Calculated properties

formula  system  method  remark  result
α-Al2O3(0001) slab with a fluorinated surface holding 10.2 F per nm²  ligand transfer F* + B(CH3)3 → CH3* + BF(CH3)2, which hands CH3 to a top Al atom (originally bonded to 2 O and 2 F), simulation cell with a 1.37 nm² cross-section parallel to the surface  r2SCAN+rVV10  the starting site has a lower form  Bader atomic charge of the reacting aluminum atom in the transition-state structure 2.56 e; Bader atomic charge of the reacting fluorine atom in the transition-state structure -0.90 e; Bader atomic charge of the reacting boron atom in the transition-state structure 2.11 e; Bader atomic charge of the reacting carbon atom in the transition-state structure -0.78 e
otherwise clean AlAs(110)  reaction CH3* + H* → CH4(g) (recombinative desorption) at two top atoms that face each other across a trough (Al-CH3 and As-H), calculated in a cell of 1.36 square nanometers  r2SCAN+rVV10  charges from the smooth valence density  net charge on the reacting Al atom from Bader analysis of the transition state 2.02 e; net charge on the reacting As atom from Bader analysis of the transition state -1.65 e; net charge on the reacting H atom from Bader analysis of the transition state 0.16 e; net charge on the reacting C atom from Bader analysis of the transition state -0.69 e